First-principles data

compound, space group, theory, formation energy [eV per atom]
Rb2Sn2O3, I213, r²SCAN, -1.57
Ir3Ga, "Pm-3m, No. 221", r²SCAN, -0.05
Tl2ZrSnS4, "C2/c, No. 15", r2SCAN+rVV10, -1.02
gold (Au), "Cmcm, No. 63", r2SCAN+D4, 0.04
ordered Hg0.5Cd0.5Te0.2S0.8, "P-4, No. 81", r2SCAN+rVV10, -0.46
Cs2Th2Se5, "Cmc2_1, No. 36", r2SCAN+rVV10, -1.89
SrAu2F8, "P2/c, No. 13", r2SCAN+rVV10, -2.08
MgNbOsIr, F-43m, r²SCAN, -0.44
Ti2VC3, "P-3m1, No. 164", r²SCAN, -0.84
Sm5NiBi2, "I4/mcm, No. 140", r²SCAN, -0.65
BeTe, F-43m, r2SCAN+rVV10, -0.46
Li3Mn3O8, "C2/c, No. 15", r²SCAN, -2.05
Zn5Sn4Ta2O18, R-3, r2SCANh, -2.00
La12Ni8O27, Cm, r2SCAN+U, -2.83
TaGeSi, "P6_122, No. 178", r²SCAN, -0.30
YGaSe2, "R-3m, No. 166", r2SCAN+D4, -1.41
SrCoAl4, "P6/mmm, No. 191", r²SCAN, -0.31
Rb3KPd2Te2O10, P21/m, r²SCAN, -1.32
CaY7Ag2Si6As4, "R3m, No. 160", r²SCAN, -1.07
Co5Al, "P4/mmm, No. 123", r²SCAN, -0.11
Be3TaN3, P-6m2, r²SCAN, -1.16
Ba23HfN8F24, "Cm, No. 8", r2SCANh, -2.91
Ba2CaH6, "P-3m1, No. 164", r2SCAN+rVV10, -0.63
Sc2Ti11Mo8Pt3B24, "Pmmm, No. 47", r²SCAN, -0.93
AuZn16Ge8Si8As31, P1, HSE06, -0.23
Cd3Zn4Al4Se12, "P1, No. 1", r²SCAN, -0.85
KAlTe2, I4/mcm, r²SCAN, -0.96
Sr2BiScO6, P21/c, r2SCAN+rVV10, -2.75
TiSnO4, Cmmm, HSE06, -2.41
CoGaAl2O6, "Pc, No. 7", r²SCAN, -2.48
NaReN2, "P-6m2, No. 187", r2SCANh, -0.47
zinc metaarsenite (ZnAs2O4), "Pnma, No. 62", r2SCAN+rVV10, -1.39